Simulation summary

C<sub>12</sub>H<sub>12</sub>CdI<sub>2</sub>N<sub>6</sub>(11-1) [P-1], 2 H termination above 2 H and C<sub>2</sub>I | r2SCAN+rVV10 | outward displacement of the outermost H atoms relative to the slab centre -0.15 Å
Ca<sub>3</sub>WO<sub>6</sub> [R-3], small electron polaron | r2SCAN | polaron binding energy 0.63 eV | energy level below the conduction band minimum 1.57 eV | lattice deformation energy 0.94 eV
monoclinic wolframite ScNbO<sub>4</sub>, Nb<sub>i</sub> | HSE06 (remark: further charges may be stable) | transition level (5+/3+) above E<sub>v</sub> 2.83 eV | transition level (5+/3+) below E<sub>c</sub> 2.38 eV | triple donor level (3+/2+) above E<sub>v</sub> 3.33 eV | triple donor level (3+/2+) below E<sub>c</sub> 1.87 eV | double donor level (2+/+) above E<sub>v</sub> 3.48 eV | double donor level (2+/+) below E<sub>c</sub> 1.73 eV
Si, Pt<sub>i</sub> diffusion, charge state 0 | CCSD(T) embedded in RPA+ | ΔE<sub>m</sub> for three-dimensional migration 0.22 eV
La<sub>3</sub>CuSnS<sub>7</sub>(10-10) [P6<sub>3</sub>], S termination above S and La, from the bulk band edges | r2SCAN | E<sub>vac</sub> − E<sub>VBM</sub> 5.66 eV
SrTiO3 [I4/mcm], Cl migration by the vacancy mechanism, tetragonal, on O's site, paired with a vacancy of O, charge +3 | HSE06 (remark: The guest and the vacancy have formal charges of one sign, so they may repel, and be kept together only by the definition) | ΔE<sub>m</sub> for 3D migration 0.55 eV | peak energy of the highest guest-atom jump 0.57 eV
V<sub>2</sub>O<sub>3</sub>(SeO<sub>4</sub>)<sub>2</sub> [C2/c], O<sub>i</sub> | r2SCAN with HSE06 band edges (remark: further charges may be stable) | ZPL (e⁻ capture at q = +1) 1.87 eV | lattice reorganization energy λ (e⁻ capture, initial q = +1) 1.19 eV | photoluminescence peak energy for radiative recombination of a conduction-band electron with the defect in charge state +1 0.69 eV | photoluminescence linewidth at room temperature for recombination of a conduction-band electron with the defect in charge state +1 0.64 eV
MgZnS<sub>2</sub> [Pmc2<sub>1</sub>], H<sub>i</sub> | HSE06 | transition level (+/-) above E<sub>v</sub> 2.38 eV | transition level (+/-) below E<sub>c</sub> 1.50 eV
MnSe2O5 [C2/c], (001) surface, ending in Se over O | r2SCAN+U | mean in-plane tensile surface stress 1.2 N/m
alpha-CdP<sub>2</sub>, N<sub>P</sub>, Wyckoff position 4a at (0.01, 0.73, 0.15), chemical potentials most favourable to the defect | r2SCAN with HSE06 band edges | charge-state +2 formation energy (E<sub>F</sub> at the VB maximum) 2.81 eV | charge-state 0 formation energy (E<sub>F</sub> at the VB maximum) 1.82 eV | charge-state -1 formation energy (E<sub>F</sub> at the VB maximum) 4.14 eV | charge-state -2 formation energy (E<sub>F</sub> at the VB maximum) 6.12 eV
cubic SnO<sub>2</sub> [Pa-3], S<sub>O</sub> | r2SCAN with HSE06 band edges (remark: further charges may be stable) | 0–0 transition energy for hole capture starting from charge state 0 1.96 eV | relaxation energy for hole capture in charge state 0 0.95 eV | average phonon energy for hole capture in charge state 0 41 meV | lower bound to the Huang-Rhys S factor for hole capture at a centre in charge state 0 23.1 | classical energy barrier for hole capture by multiphonon emission at charge 0 0.26 eV | peak emission energy E<sub>em</sub> for hole capture at charge 0 (if radiative) 1.00 eV
GdTe(111) [Fm-3m], Gd termination above Te and, on the other side, Te termination above Gd | r2SCAN+rVV10 | mean E<sub>surf</sub> 1.07 J/m2 | mean surface stress (f<sub>xx</sub> + f<sub>yy</sub>)/2 (tension positive) 0.8 N/m
Cr<sub>2</sub>B<sub>3</sub>(131) [Cmcm], B termination above CrB<sub>2</sub> | r2SCAN | work function 4.96 eV
corundum (Al<sub>2</sub>O<sub>3</sub>), (Ge<sub>Al</sub>–F<sub>O</sub>) defect complex | r2SCAN | transition level (2+/0) above E<sub>v</sub> 3.80 eV
TiBr2 [P-3m1], (10-11) surface, ending in Br over Ti | r2SCAN+U+rVV10 | height of occupied surface states above the valence-band maximum (VBM) 0.12 eV | mean in-plane tensile surface stress 0.3 N/m
α-GaGeTe, Br<sub>Te</sub> | r2SCAN+rVV10 with HSE06 band edges (remark: further charges may be stable) | 0–0 transition energy for hole capture starting from charge state -1 0.62 eV | relaxation energy for hole capture in charge state -1 0.36 eV | average phonon energy for hole capture in charge state -1 14 meV | lower bound to the Huang-Rhys S factor for hole capture at a centre in charge state -1 25.0 | classical energy barrier for hole capture by multiphonon emission at charge -1 0.04 eV